[LDA (VWN)] MgAl₅ [P6̄2m, #189] (remark: doubtful): electronic DOS in a window of about ±0.2 eV centered on the Fermi energy = 0.422 states/eV per atom
[DFT (r2SCAN)] MnP-type NiGe, +3% uniaxial strain along [010], other dimensions held: electronic DOS in a window of about ±0.2 eV centered on the Fermi energy = 0.317 states/eV per atom, uniaxial normal stress (compression negative) = 5.899 GPa
[DFT-PBEsol] Ti₂ZrAl₆ [P6/mmm, #191]: electronic DOS in a window of about ±0.2 eV centered on the Fermi energy = 0.774 states/eV per atom, modulus of rigidity (Hill average) = 61.32 GPa, VRH-averaged elastic modulus E = 155.8 GPa, single-crystal elastic constant C11 = 186.0 GPa, single-crystal elastic constant C12 = 92.93 GPa, single-crystal elastic constant C13 = 68.69 GPa
[MS-PBEl] Au₅Cu [P4/mmm, #123]: electronic DOS in a window of about ±0.2 eV centered on the Fermi energy = 0.272 states/eV per atom